1. GaHf2C (R3m): r2SCAN N(E) within ~0.2 eV of E_F 0.241 states/eV per atom, Fermi-surface average of v_F 6.427 10⁵ m/s, orientationally averaged unscreened plasma frequency 4.157 eV, ab-plane unscreened plasma frequency 4.950 eV, bare c-axis plasma frequency ω_p,c 1.685 eV, orientation-averaged ρλ product 20.37 10⁻¹⁶ Ω m²
2. Ca2Rh2Zn (Immm): HISS (remark: doubtful: it relaxed to a cell whose proportions differ from the given one's by over 8%) N(E) within ~0.2 eV of E_F 0.211 states/eV per atom